First-principles data

At the HISS level, interstitial H near the interface of amorphous Al2O3 on SnO(001) (0.0 Å into the SnO from interface 1, bonded to 1 O at charge +1, bonded to 1 Sn at charge -1) (remark: one site in one model; one charge is only metastable; its depth differs with its charge; the same calculation in HSE06 missed its lab check) shows a transition level above valence band of SnO (+1/-1) of 1.30 eV.